First-principles data

We ran HSE06 on the (10-10) surface of Zr2Pd4ZnAl (space group P-3m1) (3.7 Å film) (remark: doubtful: it includes the strain energy of another functional's geometry) and found that its surface energy σ is 2.03 J/m2.

We ran PBEsol on NbTi₃Ge₅Si₃ (space group #3) and found that its electronic DOS in a window of about ±0.4 eV centered on the Fermi energy is 0.309 states/eV per atom.

When Sb substituting for Cu (site 1 of 2) in Ba2Cu3O4Br2 (space group Fmmm) (1 in 9) is calculated with PBEsol (remark: doubtful), the substitution energy is -1.79 eV.

When a substitutional Sr impurity at the Y site in Ga₈MnY₂ (space group #65) (1/6 substitution) is calculated with r²SCAN, the electronic DOS in a window of about ±0.4 eV centered on the Fermi energy is 0.399 states/eV per atom, the spin polarization near EF is -18.07 %, the total magnetization of the cell is 8.158 Bohr magnetons and the largest on-site spin moment is 3.193 Bohr magnetons.

When Co₂La₂O₅ (space group #15) is calculated with PBEsol, the calculated band-gap energy is 0.00 eV.

When the (110) surface plane of Mo₃Nb₂Ta (space group #38) (7.8-Å-thick slab) is calculated with r²SCAN+SOC, the electronic DOS in a window of about ±0.2 eV centered on the Fermi energy is 0.837 states/eV per atom.

We ran rVV10 on a substitutional O impurity at the F site (site 3 of 3) in Ge₂SnF₈ (space group #12) (1/24 substitution) (remark: doubtful: differences from other cells or methods may come from unequal k-meshes, smearings or other settings) and found that its largest on-site spin moment is 0.177 Bohr magnetons.

When the (010) surface of Mg2CuNiGe2 (space group Ibam) (18.5 Å film) is calculated with r²SCAN+rVV10, the calculated band-gap energy is 0.00 eV.

We ran r²SCAN on the (11-20) surface plane of CoTi₃S₆ (space group #148) (11.5-Å-thick slab) and found that its WF is 5.37 eV.

We ran r²SCAN on MoHf₃S₄Te₂Se₂ (space group #8) and found that its mean Hf–neighbor distance (6 nearest neighbors) is 2.646 Å and its mean Mo–neighbor distance (6 nearest neighbors) is 2.589 Å.

When a neutral O vacancy defect (site 1 of 6) in Zn₂CdO₃ (space group #6) (24 atoms/cell) is calculated with r²SCAN, the calculated largest energy gap near the Fermi level is 1.283 eV and the calculated electronic gap between occupied and empty levels is 1.283 eV.

When a neutral Hf-on-Pd antisite defect in PdIrHfSc (space group #216) (32 atoms/cell) is calculated with HSE06, the electronic DOS in a window of about ±0.4 eV centered on the Fermi energy is 0.619 states/eV per atom.